First-principles data

Au3VSe4 [P-43m], neutral vacant Au site, 32-atom cell by r2SCAN => calculated largest gap near EF 0.494 eV, calculated E_LUMO − E_HOMO 0.000 eV
magnesium cyanamide [Pnma] by PBE0 => calculated largest gap near EF 6.557 eV, calculated E_LUMO − E_HOMO 6.557 eV
WMoGeSi3 [Cmcm] by r2SCAN+SOC => N(E) within ~0.4 eV of EF 0.116 states/eV per atom
Cd2STe [R3m], neutral Cu interstitial, 48-atom cell, from the pure elements by PBEsol => formation enthalpy 1.5 eV
VRh3 [Pm-3m] by TASK => N(E) within ~0.4 eV of EF 0.664 states/eV per atom
LaTlSeTe [R3m], (11-20) surface, 6.7 Å film by HSE12s+SOC => ionization potential (IP) 4.5 eV
SrAg8Ga4 [P-1], Cu dopant on an Ag site (10-fold site), 1 in 16 by PBEsol => energy of substitution 0.1 eV
AuInBi [R-3m] by PBEsol => lattice constant a 4.562 Å, cell length c 25.63 Å, crystallographic density Dx 11.23 g/cc, mean nearest-neighbour (NN) spacing 2.821 Å, minimum interatomic distance 2.761 Å